- diamond cubic Si (Fd-3m), Te on Si's site, net spin 0 μB at charge +2 and 1 μB at charge +1: DD-r²SCAN (+2/+1) thermodynamic transition level above the valence band edge 0.67 eV, (+2/+1) thermodynamic transition level below the conduction band edge 0.48 eV [expt.: Si (Fd-3m): defect level above the valence band = 0.73 eV (for Te, double donor, Te+/Te2+ (A-center), optical threshold, approximate, photo-ESR), defect level below the conduction band = 0.202 eV (single crystal, for Te, double donor, shallow B-center (Te0), thermal activation energy, Hall effect)]
- glassy InGaZnO4, O atom (neighbours Ga at 1.85 Å (which has 4 O), In at 2.12 Å (5 O), In at 2.19 Å (4 O); 3.22 Å from the defect) at an O vacancy (charge +1; the missing O was bonded to 1 In and 3 Zn; nearest metals Zn at 1.9 Å, Zn at 2.0 Å, In at 2.2 Å, Zn at 2.4 Å and Ga at 3.4 Å): HSE06 on r²SCAN geometries (remark: a learned potential made the glass; it may ionize in a larger cell; this form is never the stable one in HSE06) s-projected atomic spin population (PAW sphere) 0.013 electrons, np↑ − np↓ within the atomic PAW sphere 0.039 electrons
- gas-phase dissociative electron attachment e⁻ + SiI(OMe) → SiI + OCH3⁻: CCSD(T)//ωB97X-D3(BJ) (remark: not checked against measurements) thermochemical reaction threshold ΔE(0 K) 3.13 eV
- the aqueous cleavage of the B-O bond of B(OH)2-OSi(OH)3 (a cluster model of borosilicate glass) by water (helped by H3PO4), 3 further explicit waters, etchant at 1 mol/L, an alternative to the lowest path found, associative path: PBE0-D3(BJ)/SMD//B3LYP-D4 (remark: this method missed its lab check) largest free energy barrier at 25 °C measured from the reactants or any preceding minimum 47.8 kJ/mol
- L12 NbZn3 (Pm-3m): PBEsol + Boltzmann transport (remark: the same calculation in r2SCAN missed its lab check) carrier mean free path of the electrons at 295 K, as the ρλ product over the electron-phonon resistivity 13.8 nm, current-weighted electron mean free path at 295 K 14.7 nm
- amorphous In-Ga-Zn oxide (In:Ga:Zn = 1:1:4), Zn atom (neighbours O at 1.91, 1.95, 1.97 and 2.06 Å; H at 1.76 Å; nearest metal Ga at 3.08 Å; 1.76 Å from the defect) at interstitial H (charge 0; as H on metal; nearest metals Zn at 1.7 Å, Zn at 1.8 Å, Ga at 3.1 Å, Ga at 3.2 Å and Zn at 3.7 Å): r²SCAN (remark: a learned potential made the glass; the structure isn't a minimum in HSE06; this form is never the stable one in HSE06) s-projected atomic spin population (PAW sphere) -0.014 electrons, np↑ − np↓ within the atomic PAW sphere -0.008 electrons, d contribution to the atomic spin moment inside the PAW sphere 0.094 electrons
- surface reaction Mo(C6H6)(NH2)(ads) → Mo(NH2)(ads) + C6H6(ads) on Mo/N-terminated β-Mo2N(001): rev-vdW-DF2 (remark: this method puts whole depositions too far uphill) ΔE_rxn (species adsorbed separately) -0.28 eV
- Sc-doped tetragonal (P42/nmc) ZrO2 with Sc on 18.8% of cation sites and compensating vacancies on 4.69% of O sites, fully relaxed, single Zr26Sc6O61 SQS: r²SCAN+rVV10 (remark: not checked against measurements) bulk modulus K (VRH) 203 GPa, shear modulus G (VRH) 82 GPa
- Mo_i in amorphous Si2N2O, in the +2 charge state, mean over the most stable site of each cell: r²SCAN (remark: a learned potential made the glass; the guest binds to a flaw of the glass in some cells) Bader charge of Mo 1.33 e, total spin moment of the cell 3.3 Bohr magnetons
- Sc(N(CH3)2)3 adsorbed on Al/Sc-terminated Al3Sc(111): detailed balance with unit sticking on r²SCAN+rVV10//rev-vdW-DF2 (remark: the same calculation in rev-vdW-DF2 missed its lab check on binding energies) log10 of the thermal desorption rate constant k_des in s⁻¹ at 200 °C -10.4, log10 of the thermal desorption rate constant k_des in s⁻¹ at 300 °C -5.2, log10 of the thermal desorption rate constant k_des in s⁻¹ at 400 °C -1.5
- gaseous AlMe2(NHMe), name: dimethyl(methylamido)aluminium: binary-encounter-Bethe (BEB) theory on Hartree-Fock orbitals with an ωB97M-V threshold (remark: not checked against measurements) peak value of the total electron ionisation cross-section Q_ion 14.3 Å², electron energy at which the ionization cross section peaks 71 eV
- a-Si3N4 with 4.3 NH2/nm² and 4.3 NH/nm², Si atom (bonded to 3 Cl and Si) of intact adsorbed Si2Cl6, adsorbate coverage of 0.86 per nm²: PBEsol ΔSCF on r²SCAN+rVV10 geometries (remark: not checked against measurements; one small patch, and a learned potential made the glass; the surface is metastable, as it has a lower form) ΔBE(Si 2p3/2) vs. Si bonded to 3 Cl and Si in Si2Cl6(g) -2.57 eV
- NH2/bixbyite-Y2O3(111) (clean surface), intact molecule, surface coverage 0.52 nm^-2: RPBE-D3//r²SCAN+rVV10 (remark: not checked against measurements) adsorbate binding energy Eb (more negative = stronger binding) -1.06 eV
- rhodium silicide (Rh2Si) (Pnma), off-center O on the Si site: RPBE + defect scattering theory (remark: not checked against measurements) direction-averaged residual resistivity per atomic percent in the dilute limit 63.5 μΩ cm per at.%
- a CuInP2S6-type monolayer of CuInP2S6, at -1% biaxial strain, relaxed from a polar start, dipole pointing up: GGA-PBEsol (remark: not checked against measurements) lattice constant 5.988 Å, thickness between the outermost atomic planes 3.37 Å, OOP 2D polarization (positive when pointing up) 3.650 pC/m, step in the planar-averaged electrostatic potential, upper vacuum minus lower 0.413 V, mean in-plane 2D stress (positive if tensile) -0.99 N/m
- a single Ni adatom on one layer of pseudomorphic Ni on Co(0001): transition-state theory on r²SCAN+rVV10 with RPBE's prefactor (remark: not checked against measurements; the added element's arrangement is assumed; only a scale, as the barrier is under 3 kT) hopping rate per path in the easiest direction at 25 °C 1.2e+11 s⁻¹, hopping rate per path in the easiest direction at 100 °C 2.2e+11 s⁻¹, hopping rate per path in the easiest direction at 250 °C 4.2e+11 s⁻¹, hopping rate per path in the easiest direction at 400 °C 6.1e+11 s⁻¹
- the reaction CH2OH* → HCHO* + H* on Ir(111): rev-vdW-DF2 r(O···H) of the scissile bond in the transition structure 1.43 Å, magnitude of the imaginary frequency at the transition state in the rigid-slab approximation 1034 cm^-1, q_ads(TS), net Bader charge -0.23 e, change in forward activation energy on including zero-point energy -0.19 eV
- SiO2/Si3N4 (model 2), Si atom (bonded to 1 O at 1.60 Å and 3 N at 1.71 to 1.76 Å; 1.1 Å into the amorphous Si3N4 from the interface) in a stack: HSE (remark: one small model of the interface) IAO partial charge on Si in the ground state 1.55 e
- gaseous BH(vinyl), name: hydrido(vinyl)boron: ωB97M-V//ωB97X-D3(BJ) (remark: not checked against measurements) adiabatic electron affinity (AEA) for forming the rearranged anion 2.25 eV
- hexagonal La2O3 (P-3m1), vanadium (V, which isn't a vacancy) on La's site: HSE (remark: less sure for a partly filled d or f shell; r2SCAN misplaces the host's 4f levels; the host's gap may be too narrow; this method missed its lab check) (-1/-2) thermodynamic transition level above the valence band edge 4.75 eV, (-1/-2) thermodynamic transition level below the conduction band edge 0.52 eV
- atomic N adsorbed on α-cristobalite SiO2(101) with 4.9 Si-CH3 per nm², 0.61 adsorbates per nm²: r²SCAN+rVV10 (remark: at best metastable, as a reacted form is lower in r2SCAN+rVV10) E_def,surf 0.01 eV, interaction energy between the distorted adsorbate and distorted surface -0.12 eV, nonlocal dispersion component of E_ads -0.09 eV, change in zero-point energy upon adsorption 0.02 eV, harmonic wavenumber of the highest-frequency adsorbate mode 112 cm^-1
- amorphous In-Ga-Zn-O (In:Ga:Zn = 2:2:1), In atom (bonded to 5 O; to 6 O without the defect; 3.17 Å from the defect) at interstitial H (charge -1; as a hydroxyl; nearest metals Ga at 2.6 Å, In at 2.6 Å, Ga at 2.6 Å, In at 2.7 Å and Ga at 3.1 Å): HSE06 on r²SCAN geometries (remark: such values missed their lab check, which had only other elements; a learned potential made the glass; it may ionize in a larger cell; metals trap two of the electrons, and in HSE06 such forms are almost never as stable as charge +1; the sign means little, as η is near 1) ¹¹⁵In nuclear quadrupole coupling constant (C_Q) -118 MHz
- SrHfO3 (perovskite, 8 f.u. cell, 1 Al in place of Hf, 1 F in place of O), space group P1, fully optimized lattice, most stable atomic arrangement found: DD-PBE0 on r²SCAN+rVV10 geometries (remark: not checked against measurements) theoretical band-gap energy 6.25 eV
- lithium substituting for zinc at the 180-degree domain wall on (21-30) in wurtzite ZnO, stepped IDB* (a kink each 2½ cells), propagating through movement of those kinks, net defect charge -1, one defect in each 89 Å² of wall: PBEsol on r²SCAN+rVV10 geometries (remark: not checked against measurements; uncorrected for its images' field, which can attract the wall) energy barrier for the DW to step through the point defect, easy direction of motion 0.452 eV, energy barrier for the DW to step through the point defect, hard direction of motion 0.452 eV, ΔE_barrier for the DW to pass the defect, overall, easier direction 0.533 eV, maximum cumulative energy rise as the domain wall passes the defect, harder direction 0.559 eV